Task: estimate the DFT-HSE06 result for a zirconium vacancy defect (VZr) in zircon (ZrSiO4) (q = -1, S = 1/2, approximately C1 symmetry) (remark: this charge is never the stable one; the state is in doubt).
Answer: integrated spin density summed over all O sites 1.01 electrons, integrated spin density summed over all Si sites -0.01 electrons and integrated spin density summed over all Zr sites -0.01 electrons

Task: estimate the DFT-HSE06 result for a palladium substitutional on zirconium (PdZr) in m-zirconium(IV) oxide (q = +2, S = 1, approximate C1 symmetry) (remark: a lower, rearranged state exists).
Answer: integrated spin density summed over all O sites 2.00 electrons, integrated spin density summed over all Pd sites 0.06 electrons and integrated spin density summed over all Zr sites -0.06 electrons

Task: estimate the DFT-HSE06 result for an osmium substitutional on titanium (OsTi) in tetragonal strontium titanium trioxide (space group I4/mcm) (q = +3, S = 1/2, approximately C1 symmetry) (remark: some of the distortion may be the host's own).
Answer: integrated spin density summed over all O sites 0.39 electrons, integrated spin density summed over all Os sites 0.59 electrons, integrated spin density summed over all Sr sites 0.01 electrons and integrated spin density summed over all Ti sites 0.01 electrons

Q: What does r2SCAN on HSE06 geometries give for a scandium substitutional on yttrium (ScY) in cubic yttrium sesquioxide (q = +1, S = 1/2, 6-fold coordinated Y site with a mean O–Y distance of 2.28 Å, approximate C1 symmetry)?
A: The integrated spin density summed over all O sites is 1.04 electrons, the integrated spin density summed over all Sc sites is -0.01 electrons and the integrated spin density summed over all Y sites is -0.03 electrons.

Q: What does r2SCAN on HSE06 geometries give for a palladium substitutional on tin (PdSn) in rutile tin(IV) oxide (space group P4_2/mnm) (charge state +1, total spin 1/2, approximate point group C2v)?
A: The integrated spin density summed over all O sites is 0.77 electrons, the integrated spin density summed over all Pd sites is 0.25 electrons and the integrated spin density summed over all Sn sites is -0.02 electrons.

Task: estimate the r2SCAN on HSE06 geometries result for a rhodium substitutional on titanium (RhTi) in rutile titanium(IV) oxide (+1 charge state, spin-1, near-Cs symmetry).
Answer: integrated spin density summed over all O sites 1.01 electrons, integrated spin density summed over all Rh sites 1.02 electrons and integrated spin density summed over all Ti sites -0.03 electrons